We ran r2SCAN+rVV10 on CrMo2S4 [C2/m] and found that its density is 5.47 g/cm³, its energy above competing phases is 11 meV/atom, its cohesive energy is 4.91 eV/atom and its states at Fermi level is 0.30 per eV per atom. When hexagonal ScMoC₂ [P6₃/mmc, #194] is calculated with r²SCAN, the density is 6.18 g/cm³, the cohesive energy is 6.68 eV/atom and the states at Fermi level is 0.70 per eV per atom. When YTi2Si2 [I4/mmm] is calculated with GGA-PBE, the density is 4.33 g/cm³, the energy above competing phases is 81 meV/atom, the cohesive energy is 5.48 eV/atom and the states at Fermi level is 1.03 per eV per atom. We ran r²SCAN on MgPd(CN)2 [R-3m] and found that its density is 4.10 g/cm³, its energy above competing phases is 331 meV/atom, its cohesive energy is 5.27 eV/atom and its states at Fermi level is 0.19 per eV per atom. When LiLaIrO5 [P-1] is calculated with r²SCAN, the density is 7.48 g/cm³, the energy above competing phases is 86 meV/atom and the cohesive energy is 5.28 eV/atom. When trigonal TiNb₂WC₄ [P3m1, #156] is calculated with r²SCAN, the density is 9.05 g/cm³, the energy above competing phases is 54 meV/atom, the cohesive energy is 7.57 eV/atom and the states at Fermi level is 0.19 per eV per atom. As measured, FeMoO4 (C2/m) has a density of 4.368 g/cm³ (β (MnMoO4 type, monoclinic), X-ray density). When beta-iron(II) molybdate is calculated with r2SCAN+U, the density is 4.33 g/cm³ and the energy above competing phases is 19 meV/atom. When trigonal LiTiReO₆ [P312, #149] is calculated with r²SCAN, the density is 5.54 g/cm³, the energy above competing phases is 162 meV/atom and the cohesive energy is 5.67 eV/atom. We ran r²SCAN on orthorhombic CaH(BH₄) [Pmn2₁, #31] and found that its density is 1.53 g/cm³, its energy above competing phases is 19 meV/atom and its cohesive energy is 3.29 eV/atom. We ran r²SCAN on orthorhombic UNiSi [Pnma, #62] (NSP calculation) and found that its density is 11.20 g/cm³, its cohesive energy is 5.30 eV/atom and its states at Fermi level is 1.47 per eV per atom. Experimentally, Mg3TeO6 (R-3) has a density of 4.47 g/cm³ (rhombohedral Mg3TeO6 type, X-ray density). When rhombohedral magnesium orthotellurate (Mg₃TeO₆) [R-3, #148] is calculated with r²SCAN, the density is 4.47 g/cm³, the energy above competing phases is -49 meV/atom and the cohesive energy is 4.78 eV/atom. When K4HgP2 [R-3m] is calculated with r2SCAN+rVV10, the density is 2.84 g/cm³, the energy above competing phases is -53 meV/atom and the cohesive energy is 2.13 eV/atom.